r2SCAN+rVV10 gives NaAg5Cl8 in I-4 an imaginary part of the dielectric constant due to interband transitions at 0.5 eV of 12, an imaginary part of the dielectric constant due to interband transitions at 0.75 eV of 6.2, an imaginary part of the dielectric constant due to interband transitions at 1 eV of 4.6, an imaginary part of the dielectric constant due to interband transitions at 1.25 eV of 3.4, an imaginary part of the dielectric constant due to interband transitions at 1.5 eV of 2.5 and an imaginary part of the dielectric constant due to interband transitions at 2 eV of 0.82. r²SCAN gives NbW4Mo in C2/m an imaginary part of the dielectric constant due to interband transitions at 0.5 eV of 40, an imaginary part of the dielectric constant due to interband transitions at 0.75 eV of 22, an imaginary part of the dielectric constant due to interband transitions at 1 eV of 29, an imaginary part of the dielectric constant due to interband transitions at 1.25 eV of 32, an imaginary part of the dielectric constant due to interband transitions at 1.5 eV of 31 and an imaginary part of the dielectric constant due to interband transitions at 2 eV of 25. r²SCAN predicts that HfMnCo4 in F-43m has an imaginary part of the dielectric constant due to interband transitions at 0.5 eV of 46, an imaginary part of the dielectric constant due to interband transitions at 0.75 eV of 45, an imaginary part of the dielectric constant due to interband transitions at 1 eV of 60, an imaginary part of the dielectric constant due to interband transitions at 1.25 eV of 48, an imaginary part of the dielectric constant due to interband transitions at 1.5 eV of 33 and an imaginary part of the dielectric constant due to interband transitions at 2 eV of 25. r2SCAN+U gives Ca2NiO4 in I4/mmm an imaginary part of the dielectric constant due to interband transitions at 3 eV of 3.5 and an imaginary part of the dielectric constant due to interband transitions at 5 eV of 2.1. r²SCAN gives Hf2Be17 in P63/mmc an imaginary part of the dielectric constant due to interband transitions at 3 eV of 14 and an imaginary part of the dielectric constant due to interband transitions at 5 eV of 12. r²SCAN gives Y3AgGa2 in P-3m1 an imaginary part of the dielectric constant due to interband transitions at 0.5 eV of 56, an imaginary part of the dielectric constant due to interband transitions at 0.75 eV of 23, an imaginary part of the dielectric constant due to interband transitions at 1 eV of 16, an imaginary part of the dielectric constant due to interband transitions at 1.25 eV of 21, an imaginary part of the dielectric constant due to interband transitions at 1.5 eV of 27 and an imaginary part of the dielectric constant due to interband transitions at 2 eV of 22. r²SCAN gives Sr2RhPd4Sb3 in P-4m2 an imaginary part of the dielectric constant due to interband transitions at 3 eV of 7.5 and an imaginary part of the dielectric constant due to interband transitions at 5 eV of 5.9. r²SCAN predicts that La7Al in Fm-3m has an imaginary part of the dielectric constant due to interband transitions at 3 eV of 8.5 and an imaginary part of the dielectric constant due to interband transitions at 5 eV of 5.2. r²SCAN gives LaAgIn6 in P4/mmm an imaginary part of the dielectric constant due to interband transitions at 3 eV of 16 and an imaginary part of the dielectric constant due to interband transitions at 5 eV of 3.8. r²SCAN gives BaFeAl3 in Pm-3m an imaginary part of the dielectric constant due to interband transitions at 3 eV of 17 and an imaginary part of the dielectric constant due to interband transitions at 5 eV of 7.0. r²SCAN predicts that SrMgRhCu in R3m has an imaginary part of the dielectric constant due to interband transitions at 3 eV of 8.3 and an imaginary part of the dielectric constant due to interband transitions at 5 eV of 3.2. r²SCAN gives Co2Ga5 in P63/mmc an imaginary part of the dielectric constant due to interband transitions at 0.5 eV of 37, an imaginary part of the dielectric constant due to interband transitions at 0.75 eV of 51, an imaginary part of the dielectric constant due to interband transitions at 1 eV of 34, an imaginary part of the dielectric constant due to interband transitions at 1.25 eV of 27, an imaginary part of the dielectric constant due to interband transitions at 1.5 eV of 23 and an imaginary part of the dielectric constant due to interband transitions at 2 eV of 21.